Computed values

C4H9NO4Se (Pc, #7) by r2SCAN+D3(BJ) => theoretical band gap 4.2 eV
Ge3SeTe2 (Pmmn, #59), +2% biaxial strain in the (100) plane, other dimensions held by r²SCAN => theoretical smallest direct gap 0.646 eV
Ta2Ir5RuGe4 (I4/mmm), +2.4% biaxial strain in the (001) plane by r2SCAN+SOC => density of states within about 0.4 eV of the Fermi level 0.567 states/eV per atom
MgAg2TeSe4 (Imma), +1% biaxial strain in the (010) plane, other dimensions held by r²SCAN (remark: doubtful: the k-mesh, or the interpolation on it, may be too coarse) => density of states within about 0.4 eV of the Fermi level 0.286 states/eV per atom
Ga2Al4N3As3 (P3m1, #156) by HSE => density of states within about 0.4 eV of the Fermi level 0.058 states/eV per atom
Fe3PtPdNi7 (Fmmm, #69) by EAM (force field) => volume 12 Å³ per atom
MgLi2SiTe4 (I-42m, #121) by GGA-PBEsol => shear modulus (Hill average) 9.76 GPa, Young's modulus (Hill average) 26.31 GPa, elastic constant C11 41.50 GPa, elastic constant C12 28.70 GPa, elastic constant C13 22.66 GPa
C8H6BrN3O2 (P-1), at 4 GPa by rVV10 => lowest optical phonon at the zone centre (negative if imaginary) 57.51 cm⁻¹